DFT results

## orthorhombic Ti₂Ni₂SiGe (space group #31)
DFT (PBE) results
theoretical density: 6.369 g cm⁻³
avg. NN distance r_NN: 2.422 Å
unit-cell parameter a: 3.706 Å
b-axis lattice constant: 6.223 Å
length of lattice vector c: 7.096 Å
average distance between Ge and its 9 nearest neighbours: 2.535 Å

## MgCdZn4O6 (space group P3m1)
DFT (PBE) results
theoretical density: 5.240 g cm⁻³
avg. NN distance r_NN: 2.008 Å
unit-cell parameter a: 3.315 Å
length of lattice vector c: 16.45 Å
average distance between Mg and its 4 nearest neighbours: 2.002 Å
average distance between Cd and its 4 nearest neighbours: 2.189 Å

## rhombohedral Cd₂SnSiO₆ (space group #146)
DFT (PBE) results
theoretical density: 6.543 g cm⁻³
avg. NN distance r_NN: 1.937 Å
unit-cell parameter a: 5.474 Å
length of lattice vector c: 13.72 Å
average distance between Sn and its 6 nearest neighbours: 2.134 Å
average distance between Si and its 6 nearest neighbours: 1.842 Å

## rhombohedral LiBiO₃ (space group #148)
DFT (PBE) results
theoretical density: 6.705 g cm⁻³
avg. NN distance r_NN: 2.116 Å
unit-cell parameter a: 5.531 Å
length of lattice vector c: 14.80 Å
average distance between Bi and its 3 nearest neighbours: 2.119 Å

## orthorhombic ordered Sn₀.₅Ge₀.₅O₂ (space group #22)
DFT (PBEsol) results
theoretical density: 5.804 g cm⁻³
avg. NN distance r_NN: 1.925 Å
average distance between Sn and its 6 nearest neighbours: 2.042 Å
average distance between Ge and its 6 nearest neighbours: 1.934 Å

## trigonal Cs₃Cd₂PbF₉ (space group #164)
r2SCAN meta-GGA results
theoretical density: 5.706 g cm⁻³
avg. NN distance r_NN: 2.446 Å
unit-cell parameter a: 6.494 Å
length of lattice vector c: 7.981 Å
average distance between Pb and its 6 nearest neighbours: 2.416 Å
average distance between Cd and its 6 nearest neighbours: 2.241 Å

## monoclinic Sc₂AlInN₄ (space group #10)
DFT (PBEsol) results
theoretical density: 5.494 g cm⁻³
avg. NN distance r_NN: 2.175 Å
unit-cell parameter a: 5.429 Å
b-axis lattice constant: 3.135 Å
length of lattice vector c: 10.37 Å
conventional-cell β: 99.92 degrees

## orthorhombic Bi₂O₂BrCl (space group #74)
PBE+D3(BJ) results
theoretical density: 7.873 g cm⁻³
avg. NN distance r_NN: 2.597 Å
unit-cell parameter a: 5.540 Å
b-axis lattice constant: 5.548 Å
length of lattice vector c: 15.52 Å
average distance between Br and its 18 nearest neighbours: 3.558 Å